DFT results

Q: What does r²SCAN give for ordered Ga$_{0.375}$Al$_{0.625}$As$_{0.5}$P$_{0.5}$ [#160]?
A: The cell volume per atom is 22 Å³/atom.

Task: estimate the GFN1-xTB (tight binding) result for ordered Ga$_{0.75}$Al$_{0.25}$Sb$_{0.25}$As$_{0.75}$ [#38].
Answer: cell volume per atom 25 Å³/atom

Task: estimate the HSE result for ordered Mg$_{0.75}$Zn$_{0.25}$Se$_{0.25}$Te$_{0.75}$ [#8] (+1.5% equibiaxial strain in (100)).
Answer: cell volume per atom 31 Å³/atom

Task: estimate the PET-MAD-S 1.6 (machine-learned potential) result for InGaAlSb$_{3}$ [#9].
Answer: cell volume per atom 31 Å³/atom

Task: estimate the HSE result for Ba$_{3}$Pt$_{3}$Al$_{2}$ZnIn$_{3}$ [#8].
Answer: cell volume per atom 27 Å³/atom

Q: What does r²SCAN give for Ge9C [R3m] (+1.6% uniaxial strain along [0001])?
A: The cell volume per atom is 21 Å³/atom.

Q: What does DFT-LDA give for Mg$_{5}$Ga [#155]?
A: The cell volume per atom is 20 Å³/atom.

Task: estimate the HISS result for In$_{2}$BiSbTe$_{4}$ [#10].
Answer: cell volume per atom 33 Å³/atom

Task: estimate the HSE result for ZnIrBa₂O₆ [Fm3̄m] (at 3 GPa) (remark: not the ground state).
Answer: cell volume per atom 13 Å³/atom

Task: estimate the rev-vdW-DF2 result for ZrS2 [R-3m].
Answer: cell volume per atom 23 Å³/atom

Task: estimate the r²SCAN+rVV10 result for YTa$_{2}$Ni$_{2}$ [#139].
Answer: cell volume per atom 18 Å³/atom

Task: estimate the SevenNet-0 (machine-learned potential) result for Al$_{4}$BAs$_{4}$Sb [#160].
Answer: cell volume per atom 23 Å³/atom